{"formula": "dissociation of adsorbed CH3OH to adsorbed CH3 and OH on the Mo(110) surface with CO preadsorbed at a coverage of 12.5 nm⁻²", "case": "1.12 nm² cell", "xc": "rev-vdW-DF2", "r(C···O) of the scissile bond in the transition structure [Å]": 2.23, "imaginary frequency of the transition state (magnitude, rigid slab) [cm⁻¹]": 293, "net Bader charge of the adsorbate at the transition state [e]": -0.18, "change in forward activation energy on including zero-point energy [eV]": -0.13}